Simulation summary

orthorhombic Ga2RhMg3 [Immm, no. 71], under uniaxial strain of +1% in the [100] direction by r²SCAN -> longest distance from Rh to its first shell of neighbours 2.733 Å
orthorhombic RhYC2 [Amm2, no. 38], under uniaxial strain of -1% in the [010] direction by r²SCAN -> longest distance from Rh to its first shell of neighbours 2.131 Å, mean transverse strain 0.406 %